r2SCAN run on Mn2GeN3 [No. 36] finished: crystal density = 5.33 g/cm^3, E_compound − E_competing phases = 97 meV atom⁻¹, cohesion energy = 4.49 eV per atom, total DOS at the Fermi energy = 0.08 per eV per atom